DFT results

Ag2GeSSe2 (Cmc21) was studied in PET-OMAD-S (machine-learned potential) (remark: without LO-TO splitting), where its highest optical phonon frequency at Γ equals 332 cm^-1.
Ni7Pt (P-6m2, no. 187) was studied in DFT (PBEsol) (remark: without LO-TO splitting), where its highest optical phonon frequency at Γ equals 291 cm^-1.
Lu2SeSi (R-3m, no. 166) was studied in DFT (PBEsol) (remark: without LO-TO splitting), where its highest optical phonon frequency at Γ equals 321 cm^-1.
Within DFT (PBEsol), Mo4Al3 (Fmmm) (remark: without LO-TO splitting) is found to have a highest optical phonon frequency at Γ of 364 cm^-1.
Within SevenNet-0 (machine-learned potential), AuLi3Te2 (I4132, no. 214) (remark: without LO-TO splitting) is found to have a highest optical phonon frequency at Γ of 259 cm^-1.
Hf3VMoC5 (Cm) was studied in PET-OMat-S (machine-learned potential) (remark: without LO-TO splitting), where its highest optical phonon frequency at Γ equals 681 cm^-1.
Co3NbSi5 (I-4m2, no. 119) was studied in PET-OMat-S (machine-learned potential) (remark: without LO-TO splitting), where its highest optical phonon frequency at Γ equals 380 cm^-1.
Within DFT (LDA), FMgPPb (P4/nmm, no. 129) (remark: without LO-TO splitting) is found to have a highest optical phonon frequency at Γ of 375 cm^-1.
C4H10N4Se2 (P21/c, no. 14) was studied in rVV10 (remark: without LO-TO splitting), where its highest optical phonon frequency at Γ equals 3381 cm^-1.
Ni3PSr4 (Pmm2, no. 25) was studied in PET-OMat-S (machine-learned potential) (remark: without LO-TO splitting), where its highest optical phonon frequency at Γ equals 324 cm^-1.
Within PET-OMat-S (machine-learned potential), Cu3P2Sc (P-3m1, no. 164) (remark: without LO-TO splitting) is found to have a highest optical phonon frequency at Γ of 302 cm^-1.
Within SevenNet-0 (machine-learned potential), LiO3Ru (P21/m, no. 11) (remark: without LO-TO splitting) is found to have a highest optical phonon frequency at Γ of 743 cm^-1.
Within MEAM (force field), Co2Ni3 (C2/c, no. 15) (remark: without LO-TO splitting) is found to have a highest optical phonon frequency at Γ of 309 cm^-1.
F3PtTl (Pm-3m, no. 221) was studied in hybrid DFT (HSE06) (remark: without LO-TO splitting), where its highest optical phonon frequency at Γ equals 400 cm^-1.
kravtsovite (Ag2PdS) was studied in MACE-MPA-0 (machine-learned potential) (remark: without LO-TO splitting), where its highest optical phonon frequency at Γ equals 309 cm^-1.
Within DFT (PBEsol), BiIZn2 (P4/mmm, no. 123) (remark: without LO-TO splitting) is found to have a highest optical phonon frequency at Γ of 128 cm^-1.
Ir7Ti (Fm-3m, no. 225) was studied in PET-OMat-S (machine-learned potential) (remark: without LO-TO splitting), where its highest optical phonon frequency at Γ equals 204 cm^-1.
Within PET-OMat-S (machine-learned potential), Co2Ni7Pt2 (C2/m, no. 12) (remark: without LO-TO splitting) is found to have a highest optical phonon frequency at Γ of 267 cm^-1.
Rb3OsS4 (I4/mmm) was studied in MACE-MPA-0 (machine-learned potential) (remark: doubtful: it relaxed to a cell whose proportions differ from the given one's by over 8%; without LO-TO splitting), where its highest optical phonon frequency at Γ equals 382 cm^-1.
Ni2Pd5 (C2/m, no. 12) was studied in MACE-MPA-0 (machine-learned potential) (remark: without LO-TO splitting), where its highest optical phonon frequency at Γ equals 205 cm^-1.
Within PET-OMAD-S (machine-learned potential), Zr5In2C3 (R-3m) (remark: without LO-TO splitting) is found to have a highest optical phonon frequency at Γ of 589 cm^-1.
Within MACE-MPA-0 (machine-learned potential), Al4Te3O3 (Cm) (remark: without LO-TO splitting) is found to have a highest optical phonon frequency at Γ of 632 cm^-1.
Within MACE-MPA-0 (machine-learned potential), B3ReU (P63/mmc, no. 194) (ε_[11-20] = +1.6%, uniaxial) (remark: without LO-TO splitting) is found to have a highest optical phonon frequency at Γ of 850 cm^-1.
Within MACE-MPA-0 (machine-learned potential), AlAuB2V4 (P-6m2, no. 187) (remark: without LO-TO splitting) is found to have a highest optical phonon frequency at Γ of 475 cm^-1.
Within DFT (PBEsol), rock-salt BiLu (ε_[001] = -1.5%, uniaxial) (remark: without LO-TO splitting) is found to have a highest optical phonon frequency at Γ of 133 cm^-1.
Within DFT (r2SCAN), Na2Se2Sr (P-3m1, no. 164) (remark: without LO-TO splitting) is found to have a highest optical phonon frequency at Γ of 194 cm^-1.
ordered Zn0.5Hg0.5S0.5Se0.5 (P3m1, no. 156) (-4.5% biaxial strain parallel to (10-10), zero out-of-plane strain) was studied in MACE-MPA-0+D3(BJ) (machine-learned potential) (remark: without LO-TO splitting), where its highest optical phonon frequency at Γ equals 342 cm^-1.
Mn2Pt3Zn (P-3m1, no. 164) was studied in PET-OMat-S (machine-learned potential) (remark: not the ground state; without LO-TO splitting), where its highest optical phonon frequency at Γ equals 219 cm^-1.
Within rVV10, C6H2B2Cl2O4 (P-1, no. 2) (2 GPa) (remark: without LO-TO splitting) is found to have a highest optical phonon frequency at Γ of 3194 cm^-1.
Within DFT (r2SCAN), Br2CaClK (Cmcm, no. 63) (remark: without LO-TO splitting) is found to have a highest optical phonon frequency at Γ of 243 cm^-1.
Ti2Ir2In (P4/mbm) was studied in MACE-MPA-0 (machine-learned potential) (remark: without LO-TO splitting), where its highest optical phonon frequency at Γ equals 283 cm^-1.
Within rVV10, C2N2Te4 (P21/c, no. 14) (remark: without LO-TO splitting) is found to have a highest optical phonon frequency at Γ of 2096 cm^-1.